First-principles data

formula, symmetry, system, functional, remark, result
NbHf4N4(001) surface, "I4/m, no. 87", -, RPBE, "on (001), next to Hf and Nb", barrier to splitting adsorbed N2 in RPBE 0.47 eV; energy of N2's fragments side by side in RPBE -1.31 eV
GaZr4N2(130) surface, "Cmcm, no. 63", -, RPBE, "on (130), next to Ga and Zr", barrier to splitting adsorbed N2 in RPBE 1.24 eV; energy of N2's fragments side by side in RPBE -3.72 eV
Ti2NbC, C2/m, (001) surface, RPBE, "on the Nb side of (001), nearest to Nb", barrier to splitting adsorbed N2 in RPBE 0.75 eV; barrier to splitting gaseous N2 in RPBE 0.03 eV; energy of N2's fragments side by side in RPBE -4.24 eV
TiAl2, Cmmm, (131) surface, RPBE, "on (131), next to Al and Ti", barrier to splitting adsorbed N2 in RPBE 0.60 eV; barrier to splitting gaseous N2 in RPBE 0.04 eV; energy of N2's fragments side by side in RPBE -1.91 eV; transition-state energy for splitting N2 in RPBE 0.044 eV
GaCo4Mn3(001) surface, "I4/mmm, no. 139", -, RPBE, "on the Co side of (001), next to Co and Mn", barrier to splitting adsorbed N2 in RPBE 1.00 eV; barrier to splitting gaseous N2 in RPBE 0.53 eV; energy of N2's fragments side by side in RPBE -1.55 eV; transition-state energy for splitting N2 in RPBE 0.531 eV
Ru2PrB(101) surface, "Pnma, no. 62", -, RPBE, "on (101), next to Pr and Ru", barrier to splitting adsorbed N2 in RPBE 1.50 eV; energy of N2's fragments side by side in RPBE -1.64 eV; transition-state energy for splitting N2 in RPBE -0.205 eV
TiFe2Si(110) surface, "Fm-3m, no. 225", -, RPBE, "on (110), next to Fe and Ti", barrier to splitting adsorbed N2 in RPBE 1.83 eV; barrier to splitting gaseous N2 in RPBE 0.50 eV; transition-state energy for splitting N2 in RPBE 0.496 eV
Mo5Nb(001) surface, "Cmmm, no. 65", -, RPBE, "on the NbMo2 side of (001), next to Mo and Nb", barrier to splitting adsorbed N2 in RPBE 0.70 eV; energy of N2's fragments side by side in RPBE -2.93 eV
D024 Ni3Ti(0001) surface, -, -, RPBE, "on the second side of (0001), next to Ni and Ti", barrier to splitting adsorbed N2 in RPBE 1.45 eV; barrier to splitting gaseous N2 in RPBE 1.22 eV; energy of N2's fragments side by side in RPBE 0.92 eV; transition-state energy for splitting N2 in RPBE 1.218 eV
In9Ni13(023) surface, "C2/m, no. 12", -, RPBE, "on (023), next to In and Ni", barrier to splitting adsorbed N2 in RPBE 2.70 eV; barrier to splitting gaseous N2 in RPBE 2.30 eV; energy of N2's fragments side by side in RPBE 1.62 eV; transition-state energy for splitting N2 in RPBE 2.299 eV
Ga8CoSm2(001) surface, "P4/mmm, no. 123", -, RPBE, "on the SmGa side of (001), next to Ga and Sm", barrier to splitting adsorbed N2 in RPBE 2.55 eV; barrier to splitting gaseous N2 in RPBE 2.38 eV; transition-state energy for splitting N2 in RPBE 2.377 eV
AgCa(010) surface, "Cmcm, no. 63", -, RPBE, "on (010), next to Ag and Ca", barrier to splitting adsorbed N2 in RPBE 2.41 eV; barrier to splitting gaseous N2 in RPBE 2.27 eV; energy of N2's fragments side by side in RPBE 1.94 eV; transition-state energy for splitting N2 in RPBE 2.265 eV
Al4Co3(0001) surface, "R-3m, no. 166", -, RPBE, "on (0001), next to Al and Co", barrier to splitting adsorbed N2 in RPBE 1.59 eV; barrier to splitting gaseous N2 in RPBE 1.21 eV; energy of N2's fragments side by side in RPBE 0.42 eV; transition-state energy for splitting N2 in RPBE 1.208 eV
Ir2La4Te(0001) surface, "R-3m, no. 166", -, RPBE, "on (0001), next to Ir and La", barrier to splitting adsorbed N2 in RPBE 1.34 eV; barrier to splitting gaseous N2 in RPBE 1.26 eV; energy of N2's fragments side by side in RPBE -1.03 eV; transition-state energy for splitting N2 in RPBE 1.262 eV
MoHfSi(101) surface, "Pnma, no. 62", -, RPBE, "on (101), next to Hf and Mo", barrier to splitting adsorbed N2 in RPBE 1.05 eV; transition-state energy for splitting N2 in RPBE -0.454 eV
ZnCo4Ti3(11-20) surface, "R-3m, no. 166", -, RPBE, "on (11−20), next to Co and Ti", barrier to splitting adsorbed N2 in RPBE 0.55 eV; energy of N2's fragments side by side in RPBE -2.76 eV